| Formula | Case | Method | Remark | Areal number density of film Al to electrode Pt contacts [per nm²] | Closest Al(film)···Pt(electrode) contact [Å] | Average Al(film)–Pt(electrode) contact distance [Å] |
|---|---|---|---|---|---|---|
| shorted capacitor of wurtzite Al0.67Sc0.33N (0001) on Pt(111) and under Zr-ended ZrN(111) | 8 cation planes thick, ordered alloy with zigzag chains of the rarer cation, fcc Pt and rock-salt ZrN strained to fit the film, abrupt single-domain model, polarized toward the top interface, at the interface that the polarization points away from | r²SCAN+rVV10 | not checked against measurements | 21.7 | 3.00 | 3.03 |
| a shorted capacitor of wurtzite Al0.67Sc0.33N (0001) between Pt(111) electrodes | 8 cation planes thick, ordered alloy with zigzag chains of the rarer cation, fcc Pt strained to fit the film, single domain, with 1/3 F added for each outermost cation at its top interface, polarized toward the top interface, at the interface that the polarization points away from | r²SCAN+rVV10 | not checked against measurements | 21.7 | 3.00 | 3.04 |
| shorted capacitor of wurtzite Al0.67Sc0.33N (0001) on Pt(111) and under Nb-ended NbN(111) | 8 cation planes thick, ordered alloy with zigzag chains of the rarer cation, fcc Pt and rock-salt NbN strained to fit the film, abrupt single-domain model, polarized toward the top interface, at the interface that the polarization points away from | r²SCAN+rVV10 | not checked against measurements; the top electrode is strained by up to 5.0% | 21.7 | 2.99 | 3.03 |